## Mg2Y3Ga (space group P-3m1)
r2SCAN+rVV10 results
remark: doubtful: it includes the strain energy of another functional's geometry
energy of formation: -0.32 eV per atom

## Cu2HgSnS2Se2 (space group Ama2)
GGA-PBEsol results
energy of formation: -0.27 eV per atom

## Nb5CrMn4 (space group P4/mmm)
GGA-PBEsol results
energy of formation: -0.12 eV per atom

## Pb2Zn2S3Te (space group R3m)
GGA-PBEsol results
energy of formation: -0.44 eV per atom

## Pb2B2SiO7 (space group P-421m)
SevenNet-0 (machine-learned potential) results
energy of formation: -2.11 eV per atom

## CrRh2In (space group I4/mmm)
MS0 results
remark: doubtful: it includes the strain energy of another functional's geometry
energy of formation: -0.28 eV per atom

## KNaPo (space group P4/nmm)
PET-MAD-S 1.6 (machine-learned potential) results
energy of formation: -1.09 eV per atom

## USn (space group R-3m)
r2SCAN meta-GGA results
energy of formation: -0.01 eV per atom

## Ba2CdSeO6 (space group Fm-3m)
HSE06 hybrid DFT results
remark: doubtful: it includes the strain energy of another functional's geometry
energy of formation: -1.77 eV per atom

## SrMgSCl2 (space group P2/m)
r2SCAN meta-GGA results
remark: doubtful: it includes the strain energy of another functional's geometry
energy of formation: -2.24 eV per atom

## C7H5IO2 (space group P21)
rVV10 results
energy of formation: -0.27 eV per atom

## C7F5N (space group Pc)
r2SCAN+D3(BJ) results
energy of formation: -0.54 eV per atom

## B2 titanium aluminide
HSE06 hybrid DFT results
energy of formation: -0.31 eV per atom
observed: TiAl (γ, P4/mmm): formation enthalpy = -75.32 kJ/mol (300 K)

## Zr6Zn7 (space group R-3m)
HSE06 hybrid DFT results
energy of formation: -0.25 eV per atom

## PbCd2SnSe4 (space group Pmmm)
r2SCAN meta-GGA results
energy of formation: -0.56 eV per atom

## rock salt mercury sulfide (space group Fm-3m)
PBEsol+D3(BJ) results
energy of formation: -0.18 eV per atom
observed: HgS (phase not stated): formation enthalpy = -58.2 kJ/mol, or -0.302 eV/atom (298 K)